Computed values

compound; case; functional; remark; solute segregation energy from its most stable site in bulk Mo to the most favourable segregation site (negative for exothermic segregation) [eV]
Si at the Σ5 (001) twist grain boundary in bcc Mo; 1.01 solute atoms per nm²; DFT (r2SCAN); this method missed its lab check; -0.97